HSE06@PBE gives a sheet of 1T-SnSe2 (space group P-3m1) (2 layers) an electron affinity of 5.12 eV. Experiment gives SnSe2 (P-3m1) an electron affinity of 5.18 eV (n-type).

r2SCAN+D3(BJ)-ATM gives GeSi5N8 (space group I-4) a calculated widest gap near the Fermi level of 4.098 eV and a calculated gap between filled and empty levels of 4.098 eV.

revPBE predicts that the (11-20) surface plane of As2 Mg1 Sn1 (space group R3m) (6.4 Å thin film) has an electron affinity of 4.81 eV.

GGA-PBEsol gives the (110) surface plane of Ge1 Ni2 Si1 (space group Pmc2_1) (8.7 Å thin film) a calculated band gap of 0.00 eV.